Simulation summary

Q: What does BEEF-vdW + harmonic transition-state theory on rescaled rev-vdW-DF2 geometries and vibrations give for inward diffusion of N at the Mo(100) surface (1.3 N atoms/nm², from its most stable site on the surface to that up to 2.15 Å deep) (remark: the same calculation in rev-vdW-DF2 missed its lab check; run without spin, though it may be magnetic)?
A: The log₁₀ rate constant (s⁻¹) at 200 °C is -28.5, the log₁₀ rate constant (s⁻¹) at 300 °C is -21.3 and the log₁₀ rate constant (s⁻¹) at 400 °C is -16.2.

Q: What does RPBE + harmonic transition-state theory on rescaled rev-vdW-DF2 geometries and vibrations give for outward diffusion of O at the Mo/Si-terminated tetragonal MoSi₂(110) surface (absorbed O (up to 2.15 Å deep) to adsorbed, each in its lowest-energy site, 1.9 atoms/nm²) (remark: not checked against measurements; a host atom moved far off its site; almost no barrier, so only a formal rate)?
A: The log₁₀ rate constant (s⁻¹) at 200 °C is 13.0, the log₁₀ rate constant (s⁻¹) at 300 °C is 13.1 and the log₁₀ rate constant (s⁻¹) at 400 °C is 13.1.

Task: estimate the BEEF-vdW + harmonic transition-state theory on rescaled rev-vdW-DF2 geometries and vibrations result for H penetration into CoSi₂(110) (Co/Si termination) (weakest-bound adatom at 9.9 H/nm² coverage (8 per cell), other adatoms staying on the surface, most stable site within 2.15 Å of the surface → most stable site at 2.15–4.3 Å depth, tunneling neglected) (remark: not checked against measurements).
Answer: log₁₀ rate constant (s⁻¹) at 200 °C 10.3, log₁₀ rate constant (s⁻¹) at 300 °C 10.8 and log₁₀ rate constant (s⁻¹) at 400 °C 11.1